DFT results

RPBE predicts that an adsorbed Al monomer at a type-B step (triangular microfacet) on Co(0001) has a shortest distance to an Co atom at the bottom of the step of 2.48 Å, a Bader atomic charge at the step foot of 0.91 e and a magnitude of the Hirshfeld spin moment at the step's foot of 0.12 μB.